Computed values

## Cs3RbAu2HCl (space group Pm)
LMBJ results
directionally averaged hole effective mass (harmonic mean): 1.624 m_0

## LuInGa2N4 (space group #82)
r2SCAN+D3(BJ)-ATM results
directionally averaged hole effective mass (harmonic mean): 1.541 m_0